DFT results

CdSr2Sb2 (space group Cmc2_1, no. 36), -1% uniaxial deformation along [001]
functional: revM11
theoretical Eg: 5.2 eV